DFT results

## C₃Gd₆Re in C2/m
r²SCAN results
net spin moment: 4.29 μ_B/atom

## PI3 in P63
HSE06+D3 results
net spin moment: 0.00 μ_B/atom

## B₃CaPt₆ in P6̄m2
r²SCAN results
net spin moment: 0.00 μ_B/atom

## NaLi3Zn2O4 in C2
r²SCAN results
net spin moment: 0.00 μ_B/atom

## CoF₈Sb in P1̄
r2SCAN+U results
net spin moment: 0.00 μ_B/atom

## Mg in Pm3̄n
r²SCAN results
net spin moment: 0.00 μ_B/atom

## F₄Lu₂Se in R3̄m
r2SCANh results
net spin moment: 0.00 μ_B/atom

## BaCu₂O₄Pb in I4mm
r²SCAN results
net spin moment: 0.00 μ_B/atom